crystal & symmetry & case & functional & remark & surface formation energy [J/m2] & experiment \\
\hline
trigonal Al6As5P & No. 157 & (10-10) surface plane, 6.0 Å thick film & AM05 & doubtful: it includes the strain energy of another functional's geometry & 0.72 & - \\
trigonal Al3NPAs & No. 156 & (11-20) surface plane, 5.5 Å thick film & PET-OMAD-S+D3(BJ) (machine-learned potential) & - & 0.94 & - \\
orthorhombic LiC & No. 71 & (010) surface plane, 4.8 Å thick film & GGA-PBEsol & - & 0.85 & - \\
Ag & Fm-3m & (111) surface, 12.0 Å film & PBE+D3(BJ) & - & 1.36 & Ag (Fm-3m): mean surface energy 1.14 J/m² (crystal-vapour) \\
Ru2Si & Pnma & (100) surface, 7.9 Å film & r²SCAN & - & 2.61 & - \\
tetragonal Cu3Ni2 & No. 139 & (110) surface plane, 3.5 Å thick film & GGA-PBE & doubtful: it includes the strain energy of another functional's geometry & 2.11 & - \\
rocksalt gallium nitride & No. 225 & (001) surface plane, 8.4 Å thick film & r²SCAN & doubtful: it includes the strain energy of another functional's geometry & 1.10 & - \\
orthorhombic GaIn4Sb5 & No. 44 & (100) surface plane, 9.1 Å thick film & GGA-PBEsol & - & 0.45 & - \\
orthorhombic dicesium trisulfide & No. 36 & (100) surface plane, 7.6 Å thick film & r²SCAN & - & 0.19 & - \\
tetragonal AlFeMo & No. 107 & (100) surface plane, 5.7 Å thick film & GGA-PBEsol & doubtful & 3.04 & - \\
orthorhombic AlGaTi2 & No. 47 & (110) surface plane, 9.2 Å thick film & GGA-PBEsol & - & 1.83 & - \\
GeSi2N4 & P21/m & (010) surface, 6.0 Å film & PET-OMat-S+D3(BJ) (machine-learned potential) & - & 2.68 & - \\
monoclinic VHfO4 & No. 4 & (001) surface plane, 5.0 Å thick film & PET-OMat-S+D3(BJ) (machine-learned potential) & - & 2.66 & - \\
c-boron nitride & - & (110) surface plane, 11.5 Å thick film & GGA-PBEsol & doubtful: it includes the strain energy of another functional's geometry & 3.13 & - \\
orthorhombic platinum silicide & No. 62 & (010) surface plane, 3.6 Å thick film & optB88-vdW & doubtful: it includes the strain energy of another functional's geometry & 1.18 & - \\
Tl2SnCl6 & Fm-3m & (111) surface, 5.9 Å film & PET-MAD-S 1.6 (machine-learned potential) & - & 0.08 & - \\
wurtzite CdS & P63mc & (11-20) surface, 10.3 Å film & r²SCAN & - & 0.43 & - \\
rhombohedral IGZO & No. 160 & (11-20) surface plane, 8.2 Å thick film & vdW-DF-cx & - & 1.35 & - \\
monoclinic AlIn2As3 & No. 9 & (010) surface plane, 6.4 Å thick film & GGA-PBE & - & 0.58 & - \\
cubic zirconium nitride & - & (001) surface plane, 11.4 Å thick film & BLYP & doubtful: it includes the strain energy of another functional's geometry & 1.01 & - \\
monoclinic NiCoSi4 & No. 12 & (100) surface plane, 6.2 Å thick film & PET-OMat-S (machine-learned potential) & - & 1.29 & - \\
InAlPAs & Pm & (010) surface, 14.3 Å film & PET-OMat-S+D3(BJ) (machine-learned potential) & - & 0.82 & - \\
KSbO3 & R-3 & (11-20) surface, 8.2 Å film & GGA-PBE & - & 0.59 & - \\
rutile iridium oxide & - & (110) surface plane, 12.8 Å thick film & r²SCAN & - & 1.79 & - \\